r2SCAN meta-GGA predicts that LaNi₂P₂ (I4/mmm) has an intraband plasma frequency Ωp of 4.5 eV, a ⟨v_F²⟩^(1/2) of 0.45 ×10⁶ m/s, an electron–phonon coupling-weighted log-average phonon energy ħω_log of 14 meV, a coupling-weighted RMS phonon energy of 20 meV, an EPC constant λ × second moment of the phonon energy ⟨ω²⟩ of 290 meV² and a phonon energy at which the cumulative electron-phonon coupling λ(ω) reaches half its total of 13 meV.
r2SCAN meta-GGA predicts that Zr₄AlC₂ (Cmcm) has a plasma frequency along the a axis of 4.4 eV, a ħω_p,b of 2.9 eV and a plasma frequency ωp along c of 2.5 eV.